formula	space group	case	method	remark	result
hexagonal molybdenum monocarbide	No. 187	vacancy-mediated In diffusion, Mo-site substitutional–vacancy pair, vacancy also on the Mo site	DFT (r2SCAN)	-	Bader charge of In (at the transition state) 1.20 e; magnetic moment of In (at the transition state) 0 μB; relaxation volume (at the transition state) 5.5 Å³; shortest In-C distance (at the transition state) 2.28 Å; shortest In-Mo distance (at the transition state) 2.80 Å
hexagonal tantalum disilicide	No. 180	vacancy-mediated In diffusion, Si-site substitutional–vacancy pair, vacancy also on the Si site	DFT (r2SCAN)	-	Bader charge of In (at the transition state) -0.01 e; magnetic moment of In (at the transition state) 0 μB; relaxation volume (at the transition state) 9.3 Å³; shortest In-Si distance (at the transition state) 2.65 Å; shortest In-Ta distance (at the transition state) 2.71 Å
OH/H-terminated Si(100)-(2×1) (one of each per dimer, all OH on the same side of the dimer row)	-	In atom (bonded to 3 Cl, and to O of the surface) of intact adsorbed InCl3, adsorbate coverage of 0.85 per nm²	r2SCAN on r2SCAN+rVV10 geometries	the surface is metastable, as it has a lower form; less sure, as electrons probably drifted into a level that the hole pulls down	Bader charge of In (with the core hole, counting its charge) 2.04 e; adsorbate's gain of Bader electrons with the core hole (which overstates the charge transfer) 0.24
hydroxylated bixbyite In2O3(111), with 3.4 bridging OH per nm²	-	surface In atom (bonded to 5 O, and to N of the adsorbate; 1.5 Å below the adsorbate-free surface's top heavy atom) beside the adsorbed product of the step O-H* + Ta(NMe2)5 → O-Ta(NMe2)4* + HNMe2, coverage 0.56 per nm²	r2SCAN on r2SCAN+rVV10 geometries	the product may have lower forms	Bader charge of In (ground state) 1.88 e; Bader charge of In (with the core hole, counting its charge) 2.27 e